Relaxed structures from a DFT study of the Ti adatom on Si-terminated C54 TiSi2(011)

They can include metastable forms and reference structures, such as a clean host or a free molecule. Learned potentials proposed many of the starting structures, and made any amorphous part.

A slab (Si98Ti43), relaxed in r2SCAN with the first 56 atoms held:
141
Lattice="14.3359 -5.9228 0 4.7786 11.8455 0 0 0 24" pbc="T T F"
Si 14.336 -5.202 6.5
Si 5.973 -2.241 6.5
Si 10.752 -2.241 6.5
Si 15.531 -2.241 6.5
Si 4.779 0.721 6.5
Si 9.557 0.721 6.5
Si 14.336 0.721 6.5
Si 5.973 3.682 6.5
Si 10.752 3.682 6.5
Si 15.531 3.682 6.5
Si 4.779 6.643 6.5
Si 9.557 6.643 6.5
Si 14.336 6.643 6.5
Si 5.973 9.605 6.5
Ti 8.363 -3.17 7.462
Ti 13.141 -3.169 7.462
Ti 2.389 -0.208 7.462
Ti 7.168 -0.208 7.462
Ti 11.947 -0.208 7.462
Ti 3.584 2.753 7.462
Ti 8.363 2.753 7.462
Ti 13.141 2.753 7.462
Ti 2.389 5.715 7.462
Ti 7.168 5.715 7.462
Ti 11.947 5.715 7.462
Ti 16.725 5.715 7.462
Ti 3.584 8.676 7.462
Ti 8.363 8.676 7.462
Si 10.752 -4.098 8.424
Si 4.779 -1.137 8.424
Si 9.557 -1.137 8.424
Si 14.336 -1.137 8.424
Si 1.195 1.825 8.424
Si 5.973 1.825 8.424
Si 10.752 1.825 8.424
Si 15.531 1.825 8.424
Si 4.779 4.786 8.424
Si 9.557 4.786 8.424
Si 14.336 4.786 8.424
Si 5.973 7.748 8.424
Si 10.752 7.748 8.424
Si 4.779 10.709 8.424
Si 13.141 -5.098 9.46
Si 7.168 -2.137 9.46
Si 11.947 -2.137 9.46
Si 3.584 0.824 9.46
Si 8.363 0.825 9.46
Si 13.141 0.825 9.46
Si 2.389 3.786 9.46
Si 7.168 3.786 9.46
Si 11.947 3.786 9.46
Si 16.725 3.786 9.46
Si 3.584 6.747 9.46
Si 8.363 6.747 9.46
Si 13.141 6.747 9.46
Si 7.168 9.709 9.46
Ti 9.545 -3.06 10.415
Ti 14.331 -3.072 10.431
Ti 1.193 -0.105 10.44
Ti 5.965 -0.103 10.445
Ti 10.745 -0.106 10.421
Ti 15.533 -0.094 10.405
Ti 4.782 2.849 10.444
Ti 9.56 2.857 10.437
Ti 5.983 5.816 10.42
Ti 10.754 5.813 10.436
Ti 15.522 5.803 10.437
Ti 4.79 8.784 10.444
Ti 14.34 2.827 10.462
Ti 9.56 8.787 10.454
Si 3.597 4.88 11.34
Si 11.936 -4.031 11.376
Si 13.145 -1.065 11.434
Si 3.572 -1.01 11.42
Si 8.357 -1.027 11.394
Si 2.363 1.938 11.418
Si 7.17 1.91 11.396
Si 11.951 1.887 11.408
Si 16.728 1.913 11.382
Si 8.374 4.892 11.387
Si 13.137 4.868 11.395
Si 17.918 4.867 11.398
Si 7.184 7.829 11.384
Si 11.957 7.834 11.392
Si 10.746 -2.047 12.409
Si 4.828 6.843 12.441
Si 14.317 6.832 12.426
Si 14.351 -5.018 12.459
Si 5.984 -2.054 12.51
Si 15.472 -1.954 12.461
Si 14.35 0.844 12.482
Si 9.582 0.931 12.469
Si 4.784 0.953 12.482
Si 10.763 3.841 12.507
Si 15.534 3.817 12.489
Si 5.987 3.88 12.484
Si 9.604 6.851 12.475
Si 5.994 9.795 12.509
Ti 13.152 -2.977 13.314
Ti 8.421 -2.918 13.339
Ti 3.57 3.05 13.343
Ti 8.369 3.005 13.332
Ti 13.146 2.992 13.341
Ti 2.484 5.932 13.306
Ti 8.378 8.912 13.329
Ti 7.164 -0.016 13.42
Ti 17.897 2.935 13.367
Ti 7.188 5.899 13.398
Ti 11.947 5.881 13.413
Ti 16.688 5.874 13.376
Ti 2.358 0.04 13.468
Ti 11.927 -0.043 13.459
Si 10.863 -3.844 14.227
Si 6.083 2.119 14.283
Si 10.848 2.064 14.317
Si 1.19 2.328 14.29
Si 6.115 8.011 14.267
Si 10.931 8.04 14.307
Si 4.69 -0.862 14.353
Si 9.514 -0.845 14.371
Si 4.739 5.077 14.435
Si 9.503 5.057 14.384
Si 14.296 5.06 14.352
Si 4.695 10.893 14.409
Si 15.525 1.717 14.587
Ti 14.41 -0.831 14.662
Si 13.084 -4.871 15.218
Si 11.982 -1.904 15.283
Si 8.213 1.293 15.302
Si 3.283 1.406 15.347
Si 3.536 7.092 15.306
Si 8.238 7.194 15.292
Si 13.067 7.181 15.274
Si 13.082 1.339 15.372
Si 4.745 3.12 15.916
Si 9.516 3.105 15.916
Si 14.328 3.217 15.906
Si 4.782 8.953 15.94
Si 9.525 9.024 15.894
Si 9.533 -2.773 15.971
Si 13.994 -2.99 16.142

A slab (Si98Ti43), relaxed in r2SCAN with the first 56 atoms held:
141
Lattice="14.3359 -5.9228 0 4.7786 11.8455 0 0 0 24" pbc="T T F"
Si 14.336 -5.202 6.5
Si 5.973 -2.241 6.5
Si 10.752 -2.241 6.5
Si 15.531 -2.241 6.5
Si 4.779 0.721 6.5
Si 9.557 0.721 6.5
Si 14.336 0.721 6.5
Si 5.973 3.682 6.5
Si 10.752 3.682 6.5
Si 15.531 3.682 6.5
Si 4.779 6.643 6.5
Si 9.557 6.643 6.5
Si 14.336 6.643 6.5
Si 5.973 9.605 6.5
Ti 8.363 -3.17 7.462
Ti 13.141 -3.169 7.462
Ti 2.389 -0.208 7.462
Ti 7.168 -0.208 7.462
Ti 11.947 -0.208 7.462
Ti 3.584 2.753 7.462
Ti 8.363 2.753 7.462
Ti 13.141 2.753 7.462
Ti 2.389 5.715 7.462
Ti 7.168 5.715 7.462
Ti 11.947 5.715 7.462
Ti 16.725 5.715 7.462
Ti 3.584 8.676 7.462
Ti 8.363 8.676 7.462
Si 10.752 -4.098 8.424
Si 4.779 -1.137 8.424
Si 9.557 -1.137 8.424
Si 14.336 -1.137 8.424
Si 1.195 1.825 8.424
Si 5.973 1.825 8.424
Si 10.752 1.825 8.424
Si 15.531 1.825 8.424
Si 4.779 4.786 8.424
Si 9.557 4.786 8.424
Si 14.336 4.786 8.424
Si 5.973 7.748 8.424
Si 10.752 7.748 8.424
Si 4.779 10.709 8.424
Si 13.141 -5.098 9.46
Si 7.168 -2.137 9.46
Si 11.947 -2.137 9.46
Si 3.584 0.824 9.46
Si 8.363 0.825 9.46
Si 13.141 0.825 9.46
Si 2.389 3.786 9.46
Si 7.168 3.786 9.46
Si 11.947 3.786 9.46
Si 16.725 3.786 9.46
Si 3.584 6.747 9.46
Si 8.363 6.747 9.46
Si 13.141 6.747 9.46
Si 7.168 9.709 9.46
Ti 14.336 -3.059 10.439
Ti 1.195 -0.102 10.427
Ti 10.742 -0.113 10.442
Ti 15.532 -0.108 10.44
Ti 9.565 2.848 10.448
Ti 14.342 2.853 10.448
Ti 5.969 5.81 10.424
Ti 10.757 5.808 10.416
Ti 15.531 5.819 10.431
Ti 4.769 8.792 10.406
Ti 9.563 8.767 10.424
Ti 9.557 -3.063 10.452
Ti 5.953 -0.104 10.468
Ti 4.78 2.842 10.467
Si 7.159 7.825 11.344
Si 11.952 -4.012 11.392
Si 3.585 -1.069 11.402
Si 8.347 -1.024 11.414
Si 13.144 -1.033 11.397
Si 2.394 1.91 11.395
Si 7.168 1.901 11.406
Si 11.956 1.892 11.392
Si 16.741 1.912 11.388
Si 3.574 4.904 11.379
Si 8.37 4.873 11.375
Si 13.149 4.895 11.392
Si 17.928 4.909 11.385
Si 11.963 7.803 11.389
Si 9.593 6.81 12.432
Si 4.78 6.878 12.416
Si 5.97 9.783 12.404
Si 14.382 -4.96 12.465
Si 5.996 -2.08 12.45
Si 10.747 -2.056 12.509
Si 15.527 -2.096 12.542
Si 4.734 0.929 12.543
Si 9.575 0.914 12.479
Si 14.374 0.918 12.483
Si 5.984 3.884 12.454
Si 10.774 3.871 12.485
Si 15.549 3.874 12.489
Si 14.367 6.85 12.467
Ti 8.355 -2.937 13.34
Ti 13.153 -2.923 13.343
Ti 8.371 2.986 13.333
Ti 13.161 2.999 13.323
Ti 3.584 3.059 13.344
Ti 8.365 8.824 13.3
Ti 3.634 8.946 13.323
Ti 2.386 -0.078 13.4
Ti 11.949 -0.035 13.409
Ti 2.391 5.897 13.415
Ti 7.163 5.906 13.352
Ti 11.954 5.901 13.419
Ti 16.739 5.891 13.411
Ti 7.129 0.013 13.457
Si 4.794 -1.067 14.245
Si 10.88 -3.842 14.288
Si 10.892 2.089 14.27
Si 15.692 2.123 14.277
Si 6.104 8.027 14.266
Si 10.816 8.056 14.253
Si 9.458 -0.882 14.397
Si 14.279 -0.877 14.398
Si 1.396 2.008 14.379
Si 6.174 2.302 14.375
Si 9.495 5.007 14.39
Si 14.271 5.057 14.381
Si 4.78 5.17 14.362
Si 4.761 10.995 14.367
Ti 4.118 1.096 15.192
Si 13.065 -4.668 15.277
Si 8.254 1.273 15.316
Si 13.025 1.266 15.277
Si 8.33 6.99 15.253
Si 3.481 7.222 15.272
Si 12.951 7.21 15.312
Si 7.448 10.145 15.398
Si 9.522 -2.842 15.903
Si 14.327 -2.847 15.91
Si 9.582 3.076 15.926
Si 14.317 3.091 15.895
Si 4.604 3.406 15.852
Si 4.764 9.057 15.93
Si 9.412 8.88 16.064

A slab (Si98Ti43), relaxed in r2SCAN with the first 56 atoms held:
141
Lattice="14.3359 -5.9228 0 4.7786 11.8455 0 0 0 24" pbc="T T F"
Si 14.336 -5.202 6.5
Si 5.973 -2.241 6.5
Si 10.752 -2.241 6.5
Si 15.531 -2.241 6.5
Si 4.779 0.721 6.5
Si 9.557 0.721 6.5
Si 14.336 0.721 6.5
Si 5.973 3.682 6.5
Si 10.752 3.682 6.5
Si 15.531 3.682 6.5
Si 4.779 6.643 6.5
Si 9.557 6.643 6.5
Si 14.336 6.643 6.5
Si 5.973 9.605 6.5
Ti 8.363 -3.17 7.462
Ti 13.141 -3.169 7.462
Ti 2.389 -0.208 7.462
Ti 7.168 -0.208 7.462
Ti 11.947 -0.208 7.462
Ti 3.584 2.753 7.462
Ti 8.363 2.753 7.462
Ti 13.141 2.753 7.462
Ti 2.389 5.715 7.462
Ti 7.168 5.715 7.462
Ti 11.947 5.715 7.462
Ti 16.725 5.715 7.462
Ti 3.584 8.676 7.462
Ti 8.363 8.676 7.462
Si 10.752 -4.098 8.424
Si 4.779 -1.137 8.424
Si 9.557 -1.137 8.424
Si 14.336 -1.137 8.424
Si 1.195 1.825 8.424
Si 5.973 1.825 8.424
Si 10.752 1.825 8.424
Si 15.531 1.825 8.424
Si 4.779 4.786 8.424
Si 9.557 4.786 8.424
Si 14.336 4.786 8.424
Si 5.973 7.748 8.424
Si 10.752 7.748 8.424
Si 4.779 10.709 8.424
Si 13.141 -5.098 9.46
Si 7.168 -2.137 9.46
Si 11.947 -2.137 9.46
Si 3.584 0.824 9.46
Si 8.363 0.825 9.46
Si 13.141 0.825 9.46
Si 2.389 3.786 9.46
Si 7.168 3.786 9.46
Si 11.947 3.786 9.46
Si 16.725 3.786 9.46
Si 3.584 6.747 9.46
Si 8.363 6.747 9.46
Si 13.141 6.747 9.46
Si 7.168 9.709 9.46
Ti 9.555 -3.06 10.444
Ti 14.329 -3.063 10.435
Ti 1.194 -0.113 10.426
Ti 10.739 -0.113 10.446
Ti 15.526 -0.101 10.433
Ti 9.56 2.847 10.44
Ti 5.969 5.816 10.42
Ti 10.757 5.809 10.424
Ti 15.534 5.819 10.434
Ti 4.776 8.789 10.427
Ti 9.569 8.771 10.438
Ti 5.957 -0.105 10.464
Ti 4.779 2.839 10.464
Ti 14.342 2.849 10.45
Si 7.17 7.821 11.35
Si 11.959 -4.017 11.397
Si 3.599 -1.057 11.395
Si 8.341 -1.028 11.421
Si 13.129 -1.039 11.402
Si 2.378 1.91 11.381
Si 7.173 1.904 11.4
Si 11.948 1.895 11.396
Si 16.735 1.911 11.395
Si 3.582 4.905 11.368
Si 8.369 4.872 11.375
Si 13.153 4.891 11.38
Si 17.923 4.904 11.387
Si 11.963 7.815 11.383
Si 9.592 6.819 12.443
Si 4.793 6.871 12.43
Si 14.368 -4.992 12.453
Si 5.977 -2.065 12.502
Si 10.754 -2.06 12.502
Si 15.521 -2.04 12.462
Si 4.751 0.925 12.549
Si 9.568 0.924 12.484
Si 14.353 0.913 12.488
Si 5.981 3.877 12.473
Si 10.754 3.863 12.483
Si 15.544 3.884 12.496
Si 14.373 6.848 12.472
Si 5.996 9.764 12.454
Ti 8.365 -2.941 13.335
Ti 8.354 2.997 13.343
Ti 13.154 3.012 13.323
Ti 3.574 3.051 13.313
Ti 8.353 8.834 13.304
Ti 3.611 8.932 13.332
Ti 13.171 -2.944 13.351
Ti 2.38 -0.055 13.358
Ti 11.935 -0.033 13.423
Ti 2.382 5.897 13.39
Ti 7.172 5.896 13.352
Ti 11.96 5.874 13.393
Ti 16.75 5.903 13.431
Ti 7.123 0.004 13.471
Si 1.38 2.096 14.24
Si 10.884 -3.824 14.278
Si 4.686 -1.076 14.325
Si 10.877 2.104 14.277
Si 15.668 2.106 14.262
Si 4.766 5.139 14.347
Si 6.075 7.983 14.288
Si 10.877 7.97 14.286
Si 9.467 -0.885 14.386
Si 14.281 -0.859 14.374
Si 6.104 2.245 14.356
Si 9.489 5.046 14.386
Si 14.282 5.05 14.403
Si 4.739 10.958 14.437
Ti 3.913 1.091 15.285
Si 8.222 1.299 15.324
Si 13.01 1.28 15.275
Si 8.217 7.108 15.278
Si 3.435 7.164 15.268
Si 13.037 7.169 15.274
Si 13.056 -4.721 15.361
Si 4.604 3.38 15.846
Si 14.355 -2.879 15.916
Si 9.538 -2.846 15.911
Si 1.463 0.267 15.878
Si 9.552 3.104 15.914
Si 14.325 3.083 15.901
Si 9.51 8.897 15.939
Si 4.742 8.937 15.952

A slab (Si98Ti43), relaxed in r2SCAN with the first 56 atoms held:
141
Lattice="14.3359 -5.9228 0 4.7786 11.8455 0 0 0 24" pbc="T T F"
Si 14.336 -5.202 6.5
Si 5.973 -2.241 6.5
Si 10.752 -2.241 6.5
Si 15.531 -2.241 6.5
Si 4.779 0.721 6.5
Si 9.557 0.721 6.5
Si 14.336 0.721 6.5
Si 5.973 3.682 6.5
Si 10.752 3.682 6.5
Si 15.531 3.682 6.5
Si 4.779 6.643 6.5
Si 9.557 6.643 6.5
Si 14.336 6.643 6.5
Si 5.973 9.605 6.5
Ti 8.363 -3.17 7.462
Ti 13.141 -3.169 7.462
Ti 2.389 -0.208 7.462
Ti 7.168 -0.208 7.462
Ti 11.947 -0.208 7.462
Ti 3.584 2.753 7.462
Ti 8.363 2.753 7.462
Ti 13.141 2.753 7.462
Ti 2.389 5.715 7.462
Ti 7.168 5.715 7.462
Ti 11.947 5.715 7.462
Ti 16.725 5.715 7.462
Ti 3.584 8.676 7.462
Ti 8.363 8.676 7.462
Si 10.752 -4.098 8.424
Si 4.779 -1.137 8.424
Si 9.557 -1.137 8.424
Si 14.336 -1.137 8.424
Si 1.195 1.825 8.424
Si 5.973 1.825 8.424
Si 10.752 1.825 8.424
Si 15.531 1.825 8.424
Si 4.779 4.786 8.424
Si 9.557 4.786 8.424
Si 14.336 4.786 8.424
Si 5.973 7.748 8.424
Si 10.752 7.748 8.424
Si 4.779 10.709 8.424
Si 13.141 -5.098 9.46
Si 7.168 -2.137 9.46
Si 11.947 -2.137 9.46
Si 3.584 0.824 9.46
Si 8.363 0.825 9.46
Si 13.141 0.825 9.46
Si 2.389 3.786 9.46
Si 7.168 3.786 9.46
Si 11.947 3.786 9.46
Si 16.725 3.786 9.46
Si 3.584 6.747 9.46
Si 8.363 6.747 9.46
Si 13.141 6.747 9.46
Si 7.168 9.709 9.46
Ti 14.323 -3.059 10.413
Ti 1.193 -0.116 10.411
Ti 5.973 -0.111 10.448
Ti 10.74 -0.113 10.441
Ti 15.529 -0.097 10.425
Ti 9.563 2.848 10.444
Ti 14.345 2.852 10.442
Ti 5.966 5.806 10.435
Ti 10.757 5.809 10.426
Ti 15.534 5.817 10.431
Ti 4.79 8.779 10.448
Ti 9.568 8.77 10.447
Ti 9.554 -3.053 10.452
Ti 4.774 2.853 10.464
Si 11.949 -4.012 11.386
Si 3.56 -1.07 11.422
Si 8.334 -1.015 11.438
Si 13.128 -1.03 11.387
Si 2.354 1.911 11.377
Si 7.17 1.914 11.417
Si 11.953 1.896 11.393
Si 16.742 1.911 11.397
Si 3.582 4.904 11.381
Si 8.361 4.869 11.387
Si 13.158 4.893 11.375
Si 17.91 4.868 11.384
Si 7.169 7.802 11.383
Si 11.964 7.818 11.39
Si 4.68 0.947 12.3
Si 14.297 -5.042 12.381
Si 15.509 -1.967 12.406
Si 10.763 -2.051 12.497
Si 6.005 -2.042 12.487
Si 9.581 0.914 12.472
Si 14.359 0.926 12.459
Si 5.965 3.819 12.524
Si 10.778 3.875 12.467
Si 15.55 3.883 12.481
Si 4.806 6.841 12.478
Si 9.59 6.814 12.45
Si 14.379 6.851 12.472
Si 6.009 9.802 12.507
Ti 8.373 -2.932 13.346
Ti 13.173 -2.928 13.331
Ti 3.525 3.013 13.349
Ti 8.415 2.984 13.342
Ti 13.178 3.007 13.319
Ti 8.374 8.839 13.313
Ti 3.617 8.935 13.34
Ti 2.425 0.005 13.441
Ti 11.959 -0.033 13.418
Ti 2.387 5.918 13.394
Ti 7.167 5.853 13.401
Ti 11.976 5.878 13.392
Ti 16.751 5.893 13.422
Ti 7.091 0.084 13.494
Si 1.204 2.145 13.975
Si 10.905 2.109 14.236
Si 10.898 -3.813 14.293
Si 15.661 2.128 14.253
Si 6.107 8.012 14.275
Si 10.89 7.975 14.257
Si 4.803 -1.214 14.427
Si 9.436 -0.859 14.416
Si 14.311 -0.863 14.381
Si 9.519 5.045 14.391
Si 4.703 5.096 14.364
Si 14.289 5.054 14.395
Si 4.789 11.015 14.422
Si 4.556 1.024 14.753
Si 6.449 2.473 14.759
Si 13.006 -4.67 15.33
Si 12.978 1.294 15.301
Si 8.186 7.129 15.284
Si 3.381 7.223 15.325
Si 13.019 7.17 15.29
Si 8.418 1.235 15.398
Si 14.455 -2.909 15.855
Si 9.521 -2.845 15.915
Si 9.693 3.116 15.94
Si 14.316 3.095 15.899
Si 4.524 3.234 15.899
Si 4.748 9.007 15.898
Ti 2.479 1.768 15.978
Si 9.596 8.821 16.015

A slab (Si98Ti43), relaxed in r2SCAN with the first 56 atoms held:
141
Lattice="14.3359 -5.9228 0 4.7786 11.8455 0 0 0 24" pbc="T T F"
Si 14.336 -5.202 6.5
Si 5.973 -2.241 6.5
Si 10.752 -2.241 6.5
Si 15.531 -2.241 6.5
Si 4.779 0.721 6.5
Si 9.557 0.721 6.5
Si 14.336 0.721 6.5
Si 5.973 3.682 6.5
Si 10.752 3.682 6.5
Si 15.531 3.682 6.5
Si 4.779 6.643 6.5
Si 9.557 6.643 6.5
Si 14.336 6.643 6.5
Si 5.973 9.605 6.5
Ti 8.363 -3.17 7.462
Ti 13.141 -3.169 7.462
Ti 2.389 -0.208 7.462
Ti 7.168 -0.208 7.462
Ti 11.947 -0.208 7.462
Ti 3.584 2.753 7.462
Ti 8.363 2.753 7.462
Ti 13.141 2.753 7.462
Ti 2.389 5.715 7.462
Ti 7.168 5.715 7.462
Ti 11.947 5.715 7.462
Ti 16.725 5.715 7.462
Ti 3.584 8.676 7.462
Ti 8.363 8.676 7.462
Si 10.752 -4.098 8.424
Si 4.779 -1.137 8.424
Si 9.557 -1.137 8.424
Si 14.336 -1.137 8.424
Si 1.195 1.825 8.424
Si 5.973 1.825 8.424
Si 10.752 1.825 8.424
Si 15.531 1.825 8.424
Si 4.779 4.786 8.424
Si 9.557 4.786 8.424
Si 14.336 4.786 8.424
Si 5.973 7.748 8.424
Si 10.752 7.748 8.424
Si 4.779 10.709 8.424
Si 13.141 -5.098 9.46
Si 7.168 -2.137 9.46
Si 11.947 -2.137 9.46
Si 3.584 0.824 9.46
Si 8.363 0.825 9.46
Si 13.141 0.825 9.46
Si 2.389 3.786 9.46
Si 7.168 3.786 9.46
Si 11.947 3.786 9.46
Si 16.725 3.786 9.46
Si 3.584 6.747 9.46
Si 8.363 6.747 9.46
Si 13.141 6.747 9.46
Si 7.168 9.709 9.46
Ti 9.557 -3.068 10.426
Ti 14.324 -3.084 10.442
Ti 1.192 -0.108 10.447
Ti 5.966 -0.102 10.442
Ti 10.749 -0.105 10.404
Ti 15.52 -0.098 10.446
Ti 9.552 2.858 10.42
Ti 5.969 5.807 10.446
Ti 10.753 5.83 10.421
Ti 15.538 5.816 10.417
Ti 14.341 2.827 10.486
Ti 4.787 2.852 10.451
Ti 4.791 8.768 10.451
Ti 9.562 8.774 10.457
Si 11.955 -4.016 11.387
Si 8.324 -1.062 11.37
Si 3.591 -1.024 11.39
Si 13.122 -1.012 11.395
Si 2.396 1.897 11.431
Si 7.172 1.914 11.389
Si 11.962 1.89 11.395
Si 16.723 1.903 11.414
Si 3.604 4.892 11.399
Si 8.354 4.899 11.383
Si 13.128 4.867 11.37
Si 17.916 4.864 11.419
Si 7.186 7.814 11.398
Si 11.955 7.835 11.388
Si 15.559 -2.026 12.319
Si 10.761 -1.945 12.383
Si 9.479 0.849 12.375
Si 10.743 4.009 12.371
Si 14.293 6.803 12.374
Si 14.319 -4.997 12.463
Si 5.992 -2.057 12.499
Si 14.319 0.833 12.542
Si 4.815 0.947 12.502
Si 5.973 3.841 12.535
Si 15.535 3.916 12.495
Si 4.822 6.832 12.487
Si 9.602 6.844 12.498
Si 5.976 9.773 12.531
Ti 8.426 -2.916 13.309
Ti 13.175 -2.899 13.317
Ti 8.416 2.998 13.33
Ti 3.589 8.899 13.341
Ti 8.386 8.917 13.346
Ti 2.414 -0.037 13.423
Ti 7.191 -0.042 13.424
Ti 3.542 3.02 13.396
Ti 13.132 2.998 13.36
Ti 2.405 5.901 13.426
Ti 7.201 5.865 13.429
Ti 11.979 5.911 13.398
Ti 16.76 5.926 13.448
Ti 11.932 0.013 13.472
Si 10.739 2.179 13.83
Si 10.78 -3.761 13.924
Si 1.225 1.869 14.348
Si 15.714 2.222 14.262
Si 6.118 7.979 14.31
Si 10.96 8.049 14.313
Si 4.742 10.927 14.31
Si 4.744 -0.89 14.424
Si 9.546 -0.857 14.449
Si 6.173 2.103 14.361
Si 4.731 5.036 14.427
Si 9.571 5.035 14.437
Si 14.322 5.079 14.42
Si 15.3 -1.825 14.701
Ti 14.205 0.437 15.182
Si 3.559 1.213 15.272
Si 8.34 1.215 15.309
Si 3.491 7.182 15.309
Si 8.279 7.171 15.289
Si 13.095 7.15 15.29
Si 12.899 -1.61 15.519
Si 12.123 1.891 15.624
Si 12.078 -3.825 15.88
Si 9.697 -2.893 15.883
Si 9.788 2.986 15.924
Si 14.162 3.123 15.864
Si 4.796 8.998 15.937
Si 9.561 8.994 15.925
Si 4.78 3.06 15.966

A slab (Si98Ti43), relaxed in r2SCAN with the first 56 atoms held:
141
Lattice="14.3359 -5.9228 0 4.7786 11.8455 0 0 0 24" pbc="T T F"
Si 14.336 -5.202 6.5
Si 5.973 -2.241 6.5
Si 10.752 -2.241 6.5
Si 15.531 -2.241 6.5
Si 4.779 0.721 6.5
Si 9.557 0.721 6.5
Si 14.336 0.721 6.5
Si 5.973 3.682 6.5
Si 10.752 3.682 6.5
Si 15.531 3.682 6.5
Si 4.779 6.643 6.5
Si 9.557 6.643 6.5
Si 14.336 6.643 6.5
Si 5.973 9.605 6.5
Ti 8.363 -3.17 7.462
Ti 13.141 -3.169 7.462
Ti 2.389 -0.208 7.462
Ti 7.168 -0.208 7.462
Ti 11.947 -0.208 7.462
Ti 3.584 2.753 7.462
Ti 8.363 2.753 7.462
Ti 13.141 2.753 7.462
Ti 2.389 5.715 7.462
Ti 7.168 5.715 7.462
Ti 11.947 5.715 7.462
Ti 16.725 5.715 7.462
Ti 3.584 8.676 7.462
Ti 8.363 8.676 7.462
Si 10.752 -4.098 8.424
Si 4.779 -1.137 8.424
Si 9.557 -1.137 8.424
Si 14.336 -1.137 8.424
Si 1.195 1.825 8.424
Si 5.973 1.825 8.424
Si 10.752 1.825 8.424
Si 15.531 1.825 8.424
Si 4.779 4.786 8.424
Si 9.557 4.786 8.424
Si 14.336 4.786 8.424
Si 5.973 7.748 8.424
Si 10.752 7.748 8.424
Si 4.779 10.709 8.424
Si 13.141 -5.098 9.46
Si 7.168 -2.137 9.46
Si 11.947 -2.137 9.46
Si 3.584 0.824 9.46
Si 8.363 0.825 9.46
Si 13.141 0.825 9.46
Si 2.389 3.786 9.46
Si 7.168 3.786 9.46
Si 11.947 3.786 9.46
Si 16.725 3.786 9.46
Si 3.584 6.747 9.46
Si 8.363 6.747 9.46
Si 13.141 6.747 9.46
Si 7.168 9.709 9.46
Ti 9.556 -3.062 10.438
Ti 14.327 -3.072 10.424
Ti 1.194 -0.105 10.442
Ti 5.971 -0.098 10.436
Ti 10.745 -0.103 10.434
Ti 15.527 -0.11 10.435
Ti 4.76 2.845 10.441
Ti 9.559 2.849 10.429
Ti 14.341 2.851 10.443
Ti 5.976 5.834 10.414
Ti 10.762 5.812 10.422
Ti 15.525 5.808 10.432
Ti 9.562 8.787 10.444
Ti 4.786 8.757 10.464
Si 11.936 -4.021 11.38
Si 3.573 -1.027 11.415
Si 8.366 -1.019 11.386
Si 13.123 -1.041 11.393
Si 2.396 1.911 11.435
Si 7.154 1.925 11.417
Si 11.94 1.912 11.385
Si 16.727 1.894 11.394
Si 3.586 4.889 11.434
Si 8.391 4.864 11.365
Si 13.143 4.879 11.386
Si 17.905 4.852 11.394
Si 7.183 7.844 11.377
Si 11.958 7.827 11.384
Si 5.972 3.956 12.308
Si 14.297 -5.028 12.418
Si 15.495 -2.021 12.411
Si 14.325 0.934 12.446
Si 9.601 6.836 12.449
Si 6.013 -2.047 12.472
Si 10.758 -2.048 12.479
Si 9.564 0.945 12.465
Si 4.787 0.955 12.462
Si 15.536 3.842 12.511
Si 10.735 3.863 12.498
Si 4.816 6.791 12.493
Si 14.352 6.846 12.456
Si 5.981 9.777 12.53
Ti 8.379 -2.921 13.327
Ti 13.136 -2.945 13.325
Ti 13.134 2.998 13.335
Ti 7.264 5.914 13.311
Ti 3.59 8.873 13.345
Ti 8.376 8.912 13.329
Ti 2.378 -0.016 13.441
Ti 7.166 0.006 13.374
Ti 11.929 -0.018 13.395
Ti 16.667 -0.048 13.411
Ti 8.31 3.012 13.4
Ti 11.95 5.887 13.392
Ti 16.71 5.887 13.392
Ti 3.576 3.034 13.463
Si 1.192 2.134 14.116
Si 10.887 8.012 14.239
Si 10.848 -3.82 14.251
Si 10.856 2.098 14.276
Si 15.608 2.053 14.29
Si 6.115 7.944 14.281
Si 4.7 -0.885 14.385
Si 9.467 -0.86 14.416
Si 14.26 -0.855 14.361
Si 9.526 5.044 14.403
Si 14.265 5.053 14.377
Si 4.709 10.956 14.395
Si 5.933 1.915 14.488
Si 5.87 4.27 14.641
Si 12.897 -4.726 15.343
Si 8.289 1.207 15.311
Si 12.988 1.259 15.295
Si 3.396 7.21 15.33
Si 8.24 7.159 15.286
Si 12.983 7.191 15.284
Si 3.896 1.143 15.432
Si 3.734 4.82 15.487
Si 14.159 -2.86 15.825
Si 9.516 -2.844 15.906
Si 9.557 3.065 15.94
Si 14.275 3.089 15.898
Si 4.792 8.985 15.911
Si 9.548 8.984 15.885
Ti 2.346 2.879 16.178
